Computed values

| crystal | case | functional | remark | result |
|---|---|---|---|---|
| Si(100)-(2×1):H with one H on each dimer atom | etch step (*Si)2Si(OH)2 + H2O(g) → (*Si)Si(OH)3 + *SiH (H2O breaking the Si-Si back bond; once the site has reacted with 1 H2O), simulation cell with a 1.18 nm² cross-section parallel to the surface | ωB97M-V//r2SCAN+rVV10 with a CCSD(T) cluster correction | r2SCAN+rVV10 missed its lab check on barriers | ΔE‡ relative to the adsorbed state 1.52 eV; transition-state energy vs. reactants at infinite separation 1.07 eV; reverse activation energy 1.98 eV |
| α-quartz SiO2(0001) with 9.7 F per nm² | etch step (*O)SiF3 + COF2(g) → *OCOF + SiF4(g) (COF2 breaking the last Si-O back bond; once the site has reacted with 1 HF), 1.44 nm² cell | r2SCAN+rVV10 | this method missed its lab check on barriers | intrinsic activation barrier (referenced to the adsorbed reactants) 2.46 eV; relative TS energy (separated reactants = 0) 2.16 eV; reverse barrier from the adsorbed products 2.71 eV; ΔE_overall (maximum of later-state minus earlier-state energy, incl. desorption) 2.46 eV |
| a-Si₃N₄ with 4.3 NH₂/nm² and 4.3 NH/nm² | reaction N-H* + Ru(EtCp)2 → N-Ru(EtCp)* + EtCpH (Ru(EtCp)2 = bis(ethylcyclopentadienyl)ruthenium) at a full inhibitor layer of HCOOH (bound by HCOOH + NH2* → CHO2* + NH3; 4.3 per nm²), less one molecule per cell,, cell footprint 1.16 nm² | ωB97M-V//r2SCAN+rVV10 | not checked against measurements; an unconfirmed saddle; crowded by its periodic images; its edge-sharing tetrahedra may be unusually reactive; one patch of a glass that a learned potential made; the slab has a lower form | ΔE‡ (from the adsorbed state) 3.33 eV |
| otherwise hydrogen-terminated Si(001) 2x1 surface | reaction SiH2Cl2(g) → SiH2Cl* + Cl* (dissociative adsorption; SiH2Cl goes to the Ge atom and Cl to the Si atom) at the two atoms of one dimer (bare Si and bare Ge), cell cross-section 2.36 nm² parallel to the surface | RPBE//r2SCAN+rVV10 | r2SCAN+rVV10 missed its lab check on barriers | transition-state energy relative to the adsorbed state 0.17 eV; saddle-point energy relative to the separated reactants 0.30 eV; reverse activation energy 1.61 eV; ΔE‡_overall, largest rise from any state to a subsequent one 0.30 eV |